Q: What does PBEsol ΔSCF on r²SCAN+rVV10 geometries give for a surface Cu atom (bonded to 9 Cu, and to Br of the adsorbate; level with the adsorbate-free surface's top heavy atom; one of 4 alike) beside intact adsorbed TiBr4 on pristine Cu(111) (surface coverage 1.14 nm⁻²) (remark: its lab check passed, but had no case like this)?
A: The core-level Cu 2p3/2 binding energy (from the Fermi level, calibrated to one measured line) is 932.62 eV and the core-level Cu 2p3/2 binding-energy shift (relative to the substrate's own line) is -0.19 eV.